[LAK ΔSCF on r²SCAN geometries] amorphous multicomponent oxide with In, Ga and Zn cations in a mole ratio of 2:1:1, Ga atom (with a share of the trapped electrons; neighbours O at 1.91, 1.94 and 2.02 Å; nearest metal Zn at 2.48 Å; 1.62 Å from the defect) at an O vacancy (charge 0; the missing O was bonded to 1 Ga and 2 Zn; nearest metals Ga at 1.6 Å, Zn at 1.6 Å, Zn at 2.8 Å, Zn at 3.0 Å and Zn at 3.3 Å) (remark: not checked against measurements; a learned potential made the glass): ΔBE(Ga 2p) relative to the Ga mean in the defect-free film = -0.31 eV
[HSE06 ΔSCF] Al0.25Ga0.75N coherently grown on (0001)-oriented GaN, Ga atom (bonded to 4 N at 1.89 to 2.33 Å and 1 H at 1.94 Å; bonded to the added H; 1.7 Å into the Al0.25Ga0.75N from the interface at the N face (000-1) of GaN) at interstitial H (charge +1; 0.2 Å into the GaN from the interface at the N face (000-1) of GaN) in a stack (remark: atoms' shifts narrowly missed their lab check; one small model of the interface; the alloy is an ordered stand-in; includes this model's interface dipole): Ga 2p core-level shift relative to the mean binding energy inside defect-free GaN = 1.18 eV
[LAK ΔSCF on r²SCAN geometries] a-InGaZnO4 obtained at a quenching rate of 3 K ps⁻¹, Ga atom (neighbours O at 1.81, 1.82, 1.88 and 1.92 Å; nearest metal Zn at 3.05 Å; 2.86 Å from the defect) at interstitial H (charge +1; as a hydroxyl; nearest metals Zn at 2.5 Å, In at 2.6 Å, Ga at 2.9 Å, Zn at 2.9 Å and Zn at 3.1 Å) (remark: not checked against measurements; a learned potential made the glass; includes a lasting rearrangement of the glass; without the cell's charged background, about 0.2 eV higher per unit of positive charge): ΔBE(Ga 2p) relative to the Ga mean in the defect-free film = 0.04 eV
[r²SCAN ΔSCF] amorphous Ga-Zn-O with Ga:Zn = 1:2, random atom, defect-free (remark: not checked against measurements; a learned potential made the glass): Ga 2p core-level shift (CLS) averaged over 4 sites and referenced to the mean Ga binding energy in the defect-free film = -0.23 eV, lowest Ga 2p core-level shift among 4 sites, relative to the mean Ga 2p binding energy of the defect-free film = -0.61 eV, Ga 2p BE shift vs. the defect-free film's Ga mean (highest of 4 sites) = 0.12 eV, 1σ spread of the Ga 2p core-level binding-energy shift over 4 sites = 0.33 eV, O 1s core-level shift (CLS) averaged over 16 sites and referenced to the mean O binding energy in the defect-free film = 0.05 eV, lowest O 1s core-level shift among 16 sites, relative to the mean O 1s binding energy of the defect-free film = -0.76 eV
[r²SCAN ΔSCF] zinc-blende GaAs (F-43m), As on Ga's site next to a vacancy of Ga, charge -1, atom: Ga with 4 As at 2.42 to 2.48 Å, 3.9 Å from the defect (remark: such values missed their lab check, which had only other elements; one k-point can split like atoms by about 0.3 eV): change in gallium 2p binding energy from its perfect-crystal value = -0.50 eV, initial-state contribution to the Ga 2p core-level shift relative to the perfect crystal = -0.49 eV, screening contribution to the Ga 2p binding-energy shift with respect to the pristine crystal = -0.01 eV
[r²SCAN ΔSCF] amorphous Ga-Zn-O with Ga:Zn = 2:1, Ga atom (neighbours O at 1.82, 1.87 and 1.89 Å; H at 1.57 Å; nearest metal Ga at 2.85 Å; 1.57 Å from the defect) at an O vacancy holding one H (charge +1; as H on metal; the missing O was bonded to 2 Ga and 1 Zn; nearest metals Ga at 1.8 Å, Zn at 2.0 Å, Ga at 2.5 Å, Zn at 3.1 Å and Ga at 3.3 Å) (remark: not checked against measurements; a learned potential made the glass; without the cell's charged background, about 0.2 eV higher per unit of positive charge): ΔBE(Ga 2p) relative to the Ga mean in the defect-free film = -0.08 eV
[r²SCAN ΔSCF on HSE06 geometries] a-Al2O3/β-Ga2O3(-201), Ga atom (bonded to 4 O at 1.77 to 2.08 Å; 5.0 Å from the defect's centre; 0.1 Å into the β-Ga2O3 from the interface) at an O vacancy with added H (charge +3; 4.6 Å into the β-Ga2O3 from the interface) in a stack (remark: atoms' shifts narrowly missed their lab check; one small model of the interface; the glass has partly ordered; includes a wider rearrangement of the stack; atoms move off their sites; the passivant doesn't stay bonded at the defect): core-level Ga 2p binding-energy shift (relative to the mean line inside the β-Ga2O3 without the defect) = 1.18 eV
[r²SCAN ΔSCF] amorphous multicomponent oxide with In, Ga and Zn cations in a mole ratio of 1:4:1, Ga atom (neighbours O at 1.85, 1.85, 1.89 and 1.89 Å; nearest metal Ga at 2.98 Å; 2.15 Å from the defect) at an O vacancy (charge +2; the missing O was bonded to 1 In and 2 Ga; nearest metals Ga at 1.7 Å, Ga at 2.1 Å, In at 2.8 Å, Zn at 3.0 Å and Ga at 3.4 Å) (remark: not checked against measurements; a learned potential made the glass; without the cell's charged background, about 0.2 eV higher per unit of positive charge): ΔBE(Ga 2p) relative to the Ga mean in the defect-free film = 0.69 eV